Computed values

formula & case & functional & remark & E − EV of amorphous InGaZn4O7 for the vertical +1 → +2 transition [eV] & E(q = +2, geometry of q = +1) − E(q = +2, relaxed geometry) [eV] & mass-weighted structural difference between the equilibrium geometries in charge states +2 and +1 [amu^½ Å] \\
\hline
carbon interstitial near the heterointerface of an amorphous HfO2 film on amorphous InGaZn4O7 & 1.1 Å into the amorphous InGaZn4O7 from interface 2, bonded to 3 O at charge +4, bonded to 1 In + 2 O at charge 0 & HSE06 hybrid DFT & one site in one model; one charge is only metastable; includes a wider rearrangement of the stack; the defect moves or rebonds away from this site; not converged with the cell's size; its depth differs with its charge; this method missed its lab check; includes rebonding & 0.56 & 3.75 & 27.5 \\